Computed values

Within PET-MAD-S 1.6 (machine-learned potential), CdFrI3 [#12] is found to have a lowest optical phonon at the zone centre (negative if imaginary) of 19.69 cm⁻¹. Tl3AgTe2(100) [#14] (9.9 Å thick film) was studied in HSE06, where its computed band gap equals 1.1 eV.